DFT results

α-quartz SiO2, B(Si)-C(O) pair, charge -1, spin 1, about C1 symmetry, nucleus: O with 1 B at 1.47 Å and 1 Si at 1.58 Å, 2.53 Å from the atom with the most spin
functional: HSE06
Fermi contact hyperfine coupling a_iso of ¹⁷O: -2.68 MHz
axial component of the ¹⁷O hyperfine tensor, (A∥ − A_iso)/2: -2.04 MHz
¹⁷O NQCC: -5.89 MHz
η_EFG: 0.26
site spin magnetisation (Voronoi-cell integration): 0.026 electrons
s-orbital spin population in the atom's PAW sphere: 0.001 electrons

monoclinic HfO2 in P21/c, Al(Hf)-H(i) pair, charge +1, spin 1/2, about C1 symmetry, nucleus: O with 3 Hf at 2.05 to 2.15 Å, 2.61 Å from the atom with the most spin
functional: PBEsol on HSE06 geometries
remark: a lower, rearranged state exists
Fermi contact hyperfine coupling a_iso of ¹⁷O: -9.16 MHz
axial component of the ¹⁷O hyperfine tensor, (A∥ − A_iso)/2: -18.9 MHz
site spin magnetisation (Voronoi-cell integration): 0.122 electrons

HfZrO4 in Pc, Cu on Hf's site, polar orthorhombic phase, Hf and Zr in alternate (001) planes, charge -2, spin 1/2, about C1 symmetry, nucleus: O with 2 Zr at 2.12 to 2.26 Å and 2 Hf at 2.13 to 2.25 Å, 4.45 Å from the atom with the most spin
functional: DD-PBE0 on HSE06 geometries
Fermi contact hyperfine coupling a_iso of ¹⁷O: -1.61 MHz
axial component of the ¹⁷O hyperfine tensor, (A∥ − A_iso)/2: -0.76 MHz
¹⁷O NQCC: -1.53 MHz
site spin magnetisation (Voronoi-cell integration): 0.004 electrons

sinoite (Si2N2O), V(O)-V(Si) pair, charge -3, spin 1/2, about C1 symmetry, nucleus: O with 2 Si at 1.63 Å, 4.28 Å from the atom with the most spin
functional: r2SCAN on HSE06 geometries
remark: in a test radical the isotropic part was over 25% off the all-electron value
Fermi contact hyperfine coupling a_iso of ¹⁷O: -4.54 MHz
axial component of the ¹⁷O hyperfine tensor, (A∥ − A_iso)/2: -0.79 MHz